First-principles data

HSE06 ΔSCF on r²SCAN+rVV10 geometries run on bare monoclinic HfO2(001), C atom (bonded to 3 H and C; one of 3 alike) of intact adsorbed GaEt3, coverage 0.95 per nm² (remark: not checked against measurements; the surface is metastable, as it has a lower form) finished: C 1s XPS chemical shift vs. C bonded to 3 H and one C in gaseous TEGa = -0.52 eV